- PbSr3O4 (I-43m), ion: Sr, by: vacancy, directions: 1: a search for hops corrected in HSE06 (with a learned potential, which alone relaxed some or all structures) HSE06 migration energy for vacancy-mediated Sr diffusion along the most favorable pathway 1.31 eV